{"formula": "BCsP2Rb2", "sg": "C2/c", "xc": "a thermal average over PBEsol's bands (fitted to HSE06's)", "electron conductivity effective mass [mₑ]": 0.53}
{"formula": "BCu2InS4", "sg": "I-4", "xc": "a thermal average over PBEsol's bands (fitted to HSE06's)", "electron conductivity effective mass [mₑ]": 0.26}
{"formula": "BeTe2Zn", "sg": "I-42d", "case": "carriers: electrons", "xc": "a thermal average over PBEsol's bands (fitted to HSE06's, with spin-orbit coupling)", "electron conductivity effective mass [mₑ]": 0.39}